crystal	system	method	remark	Ga 1s BE shift (initial state only) vs. mean Ga BE of the defect-free film [eV]	initial-state Ga 1s core-level shift (CLS) from the same atom's binding energy in the pristine structure [eV]
low-density a-InGaZnO$_{4}$ (ρ = 5.53 g/cm³)	Ga atom (with a share of the trapped electrons; neighbours O at 1.80 and 1.89 Å; nearest metal Ga at 2.46 Å; 3.21 Å from the defect) at interstitial H (charge -1; as a hydroxyl; nearest metals Zn at 2.4 Å, Ga at 2.5 Å, In at 2.5 Å, In at 2.8 Å and Ga at 3.2 Å)	r2SCAN meta-GGA	not checked against measurements; a learned potential made the glass; metals trap two of the electrons, and in HSE06 such forms are almost never as stable as charge +1; includes a lasting rearrangement of the glass; without the cell's charged background, about 0.2 eV higher per unit of positive charge; with the core hole its sign may differ	0.39	0.09